According to rev-vdW-DF2 on r²SCAN+rVV10 geometries, single Hf atom on Se-deficient freestanding monolayer 1H-WSe2, one Se atom removed from the top surface (remark: not checked against measurements; from below, a trap on the path costs more to leave; assumes that the spin changes freely; leaving the opening costs more) has a barrier to pass through the sheet from where it lands (from above) of 4.47 eV and a barrier to pass through the sheet from where it lands (from below) of 0.17 eV. At the HSE06+rVV10 on r²SCAN+rVV10 geometries level, one Re atom on free-standing monolayer h-BN with a single N vacancy (remark: not checked against measurements; leaving the opening costs more) shows a barrier to pass through the sheet from where it lands (from above) of 3.86 eV and a barrier to pass through the sheet from where it lands (from below) of 3.87 eV. According to rev-vdW-DF2 on r²SCAN+rVV10 geometries, one Ca atom on free-standing monolayer h-BN with a single B vacancy (remark: not checked against measurements; leaving the opening costs more) has a barrier to pass through the sheet from where it lands of 3.21 eV. According to HSE06+rVV10 on r²SCAN+rVV10 geometries, single Re atom on freestanding pristine monolayer InSe (remark: not checked against measurements; may not be converged; a trap on the path costs more to leave) has a barrier to pass through the sheet from where it lands of 0.13 eV. According to rev-vdW-DF2 on r²SCAN+rVV10 geometries, one Co atom on free-standing single-layer h-BN with a one-ring hole of six atoms, mono-H-terminated at its 6 rim atoms (remark: not checked against measurements; assumes that the spin changes freely; this method shows no barrier at that structure) has a barrier to pass through the sheet from where it lands of -0.11 eV. According to RPBE on r²SCAN+rVV10 geometries, one Na atom on free-standing graphene with a 21.8° tilt boundary of pentagons and heptagons (remark: not checked against measurements) has a barrier to pass through the sheet from where it lands of 9.46 eV. According to r²SCAN+rVV10, single Ti atom on S-deficient freestanding monolayer 1H-MoS2, one S atom removed from the top surface (remark: not checked against measurements; the top is a crossing of two electronic states; assumes that the spin changes freely) has a barrier to pass through the sheet from where it lands (from above) of 4.83 eV and a barrier to pass through the sheet from where it lands (from below) of 2.83 eV. According to HSE06+rVV10 on r²SCAN+rVV10 geometries, one Hf atom on free-standing pristine monolayer InSe (remark: not checked against measurements; the atom pulls one of the sheet's from its place) has a barrier to pass through the sheet from where it lands of 1.08 eV. According to RPBE on r²SCAN+rVV10 geometries, one In atom on free-standing monolayer h-BN with a divacancy (remark: not checked against measurements; leaving the opening costs more) has a barrier to pass through the sheet from where it lands of 0.66 eV. According to rev-vdW-DF2 on r²SCAN+rVV10 geometries, one Sn atom on a free-standing trigonal-prismatic (1H) WS2 monolayer with two adjacent S top-bottom pairs missing (remark: not checked against measurements) has a barrier to pass through the sheet from where it lands of 3.55 eV. At the RPBE on r²SCAN+rVV10 geometries level, a single Mo adatom on free-standing monolayer h-BN with one B monovacancy under 2% biaxial tensile strain (remark: not checked against measurements; leaving the opening costs more) shows a barrier to pass through the sheet from where it lands of 1.85 eV. According to rev-vdW-DF2 on r²SCAN+rVV10 geometries, single Y atom on S-deficient freestanding monolayer 1T-TiS2, with a closest pair of S atoms removed from the top and bottom surfaces (remark: not checked against measurements; the empty opening is metastable; assumes that the spin changes freely) has a barrier to pass through the sheet from where it lands of 0.85 eV and a barrier to pass through the sheet from its deepest site of 0.89 eV. According to RPBE on r²SCAN+rVV10 geometries, single Ni atom on Se-deficient freestanding monolayer 1H-MoSe2, one Se atom removed from the top surface (remark: not checked against measurements) has a barrier to pass through the sheet from where it lands (from above) of 2.82 eV and a barrier to pass through the sheet from where it lands (from below) of 1.42 eV. According to rev-vdW-DF2 on r²SCAN+rVV10 geometries, a single Br atom on freestanding 1L h-BN with one V_N defect (the relaxed defect's two sides differ, and one is called the upper) (remark: r2SCAN+rVV10 missed the one such barrier measured; the atom probably desorbs more easily than it passes; assumes that the spin changes freely; partly strain, at r2SCAN+rVV10's lattice constant) has a barrier to pass through the sheet from where it lands (from above) of 6.65 eV and a barrier to pass through the sheet from where it lands (from below) of 6.65 eV. According to r²SCAN+rVV10 on rev-vdW-DF2 geometries, single Na adatom on a free-standing pristine 1H-NbS2 monolayer (remark: not checked against measurements; noisy, as this method makes the sheet falsely magnetic) has a barrier to pass through the sheet from where it lands of 6.14 eV. According to RPBE on r²SCAN+rVV10 geometries, isolated Ti atom on suspended pristine graphene (remark: not checked against measurements; assumes that the spin changes freely) has a barrier to pass through the sheet from where it lands of 6.07 eV. According to r²SCAN+rVV10, one Al atom on free-standing monolayer 1H-MoTe2 with one Te vacancy in the upper face (remark: not checked against measurements) has a barrier to pass through the sheet from where it lands (from above) of 3.22 eV and a barrier to pass through the sheet from where it lands (from below) of 1.15 eV. According to r²SCAN+rVV10, individual Fe atom on a free-standing 1H-WS2 membrane with a single-atom W vacancy (remark: not checked against measurements; the atom falls into the opening, which then holds it; leaving the opening costs more) has a barrier to pass through the sheet from where it lands of 0.00 eV. At the RPBE on r²SCAN+rVV10 geometries level, one Ru atom on free-standing pristine monolayer 1T-HfS2 (remark: not checked against measurements; assumes that the spin changes freely) shows a barrier to pass through the sheet from where it lands of 2.28 eV. According to HSE06+rVV10 on r²SCAN+rVV10 geometries, single Ni atom on S-deficient freestanding monolayer 1T-TiS2, with a closest pair of S atoms removed from the top and bottom surfaces (remark: not checked against measurements; the empty opening is metastable; a trap on the path costs more to leave) has a barrier to pass through the sheet from where it lands of 0.70 eV. At the r²SCAN+rVV10 level, one Ni atom on free-standing graphene with a four-atom vacancy (one C plus its three nearest neighbours removed) whose 6 rim atoms each carry one H (remark: not checked against measurements; leaving the opening costs more) shows a barrier to pass through the sheet from where it lands of 0.57 eV. At the RPBE on r²SCAN+rVV10 geometries level, single Zn atom on Se-deficient freestanding monolayer 1T-PtSe2, with a closest pair of Se atoms removed from the top and bottom surfaces (remark: not checked against measurements; leaving the opening costs more) shows a barrier to pass through the sheet from where it lands of 0.66 eV. At the HSE06-D3(BJ) on r²SCAN+rVV10 geometries level, one nitrogen atom on suspended defect-free monolayer 1H-WS2 (remark: r2SCAN+rVV10 missed the one such barrier measured; bonds of the sheet break open; a trap on the path costs more to leave; the atom probably desorbs more easily than it passes; partly strain, at r2SCAN+rVV10's lattice constant) shows a barrier to pass through the sheet from where it lands of 1.34 eV. According to r²SCAN+rVV10, one K atom on free-standing graphene with a four-atom vacancy (one C plus its three nearest neighbours removed) whose 6 rim atoms each carry one H (remark: not checked against measurements) has a barrier to pass through the sheet from where it lands of 1.45 eV.